1. bare (111)-oriented platinum surface, ordered monolayer of the phosphonic acid C6H7O3P (R-PO(OH)2 → RPO3H* + ½ H2, R = phenyl), 2-molecule cell, 5 molecules/nm²: BEEF-vdW on rev-vdW-DF2 geometries (remark: this kind of calculation missed its lab check; such changes were mostly too negative; includes a rearrangement of the surface) coating-induced work function change -2.43 eV
2. bare (111)-oriented aluminum surface, ordered monolayer of the alkyne C14H26 (R-C≡CH → RCC* + ½ H2, R = dodecyl), 2-molecule cell, 4.15 molecules/nm²: r2SCAN+rVV10 on rev-vdW-DF2 geometries (remark: this kind of calculation missed its lab check; such changes were mostly too negative; a thicker slab binds a little more weakly) coating-induced work function change -1.51 eV
3. bare Cu(100), ordered monolayer of the thiol C6H5F9S (R-SH → RS* + ½ H2, R = 1H,1H,2H,2H-perfluorohexyl), 3.16 molecules per nm², 1 per cell: BEEF-vdW on rev-vdW-DF2 geometries (remark: this kind of calculation missed its lab check; without the metal adatoms that real thiolates bind; such changes were mostly too negative) coating-induced work function change 0.27 eV
4. hydroxylated (0001) surface of α-Al₂O₃ with a bridging OH coverage of 15.3 per nm², ordered monolayer of the aminosilane C10H12F5NSi (O-H* + R-SiMe2(NMe2) → O-SiMe2R* + HNMe2, R = pentafluorophenyl), 2-molecule cell, 3.41 molecules/nm²: rev-vdW-DF2 (remark: this kind of calculation missed its lab check; such changes were mostly too negative; includes a rearrangement of the surface) vacuum level shift ΔE_vac on coating, excluding band bending 2.80 eV
5. OH/NH-terminated β-Si₃N₄(0001) (6.0 and 6.0 nm⁻², respectively), ordered monolayer of the silanetriol C7H10O3Si (O-H* + R-Si(OH)3 → O-Si(OH)2R* + H2O, R = benzyl), 2-molecule cell, 4 molecules/nm²: optB88-vdW on rev-vdW-DF2 geometries (remark: this kind of calculation missed its lab check; such changes were mostly too negative; the silanes aren't cross-linked) vacuum level shift ΔE_vac on coating, excluding band bending -1.19 eV
6. bare Ag(111), ordered monolayer of the carboxylic acid C13H23F3O2 (R-COOH → RCOO* + ½ H2, R = 12,12,12-trifluorododecyl), 3.47 molecules per nm², 1 per cell: BEEF-vdW on rev-vdW-DF2 geometries (remark: this kind of calculation missed its lab check; such changes were mostly too negative) coating-induced work function change 0.63 eV
7. bare RuO2(110), ordered monolayer of the carboxylic acid C7H6O2 (R-COOH → RCOO* + H*, R = phenyl, H* on a surface anion), 3.4 molecules per nm², 2 per cell: optB88-vdW on rev-vdW-DF2 geometries (remark: this kind of calculation missed its lab check; r2SCAN+rVV10's magnetism here may be an artefact; such changes were mostly too negative; noisy by about 0.05 eV; without spin, though the layer may be magnetic) coating-induced work function change -1.09 eV
8. bare TiN(100) surface, ordered monolayer of the alcohol C18H38O (R-OH → RO* + ½ H2, R = octadecyl), 2-molecule cell, 4.48 molecules/nm²: rev-vdW-DF2 (remark: this kind of calculation missed its lab check; such changes were mostly too negative) coating-induced work function change 0.07 eV
9. bare NiAl(110), ordered monolayer of the alkyne C20H38 (R-C≡CH → RCC* + ½ H2, R = octadecyl), 4.33 molecules per nm², 1 per cell: optB88-vdW on rev-vdW-DF2 geometries (remark: this kind of calculation missed its lab check; such changes were mostly too negative; noisy by about 0.05 eV) coating-induced work function change -1.32 eV
10. bare (0001)-oriented ruthenium surface, ordered monolayer of the amine C18H39N (R-NH2 → RNH2*, R = octadecyl), 2-molecule cell, 4.54 molecules/nm²: BEEF-vdW on rev-vdW-DF2 geometries (remark: this kind of calculation missed its lab check; such changes were mostly too negative) coating-induced work function change -2.94 eV
11. bare AlN(10-10) surface, ordered monolayer of the phosphonic acid C18H39O3P (R-PO(OH)2 → RPO3H* + H*, R = octadecyl, H* on a surface anion), 2-molecule cell, 4.32 molecules/nm²: r2SCAN+rVV10 on rev-vdW-DF2 geometries (remark: this kind of calculation missed its lab check; such changes were mostly too negative; protons moved, so the layer isn't quite the equation's product; the molecules pull a cation off the surface, and may etch it) vacuum level shift ΔE_vac on coating, excluding band bending -1.14 eV
12. bare ZrN(100) surface, ordered monolayer of the thiol C18H38S (R-SH → RS* + ½ H2, R = octadecyl), 1-molecule cell, 3.18 molecules/nm²: rev-vdW-DF2 (remark: this kind of calculation missed its lab check; such changes were mostly too negative) coating-induced work function change 0.83 eV
13. bare wurtzite ZnO(10-10), ordered monolayer of the thiol C6H5F9S (R-SH → RS* + H*, R = 1H,1H,2H,2H-perfluorohexyl, H* on a surface anion), 2.98 molecules per nm², 1 per cell: BEEF-vdW on rev-vdW-DF2 geometries (remark: this kind of calculation missed its lab check; such changes were mostly too negative) vacuum level shift ΔE_vac on coating, excluding band bending 0.31 eV
14. bare (111)-oriented iridium surface, ordered monolayer of the amine C6H7N (R-NH2 → RNH2*, R = phenyl), 2-molecule cell, 4.49 molecules/nm²: optB88-vdW on rev-vdW-DF2 geometries (remark: this kind of calculation missed its lab check; such changes were mostly too negative; noisy by about 0.05 eV; not every molecule is bonded to the surface) coating-induced work function change -2.03 eV
15. bare MgO(100), ordered monolayer of the phosphonic acid C12H27O3P (R-PO(OH)2 → RPO3H* + H*, R = dodecyl, H* on a surface anion), 3.25 molecules per nm², 2 per cell: r2SCAN+rVV10 on rev-vdW-DF2 geometries (remark: this kind of calculation missed its lab check; such changes were mostly too negative) vacuum level shift ΔE_vac on coating, excluding band bending 1.14 eV
16. clean rutile SnO₂ (110) surface, ordered monolayer of the carboxylic acid C13H26O2 (R-COOH → RCOO* + H*, R = dodecyl, H* on a surface anion), 1-molecule cell, 2.33 molecules/nm²: rev-vdW-DF2 (remark: this kind of calculation missed its lab check; sensitive to the slab's thickness; such changes were mostly too negative) vacuum level shift ΔE_vac on coating, excluding band bending -1.95 eV